Simulation summary

NaKCs₂OI₂ in Immm, -2.4% (001) biaxial strain by r2SCAN → strain energy 6.398 meV/atom, mean in-plane stress (negative in compression) -1.195 GPa
PbAgBi in P63mc by SCAN (remark: doubtful: it includes the strain energy of another functional's geometry) → heat of formation 0.1 eV/atom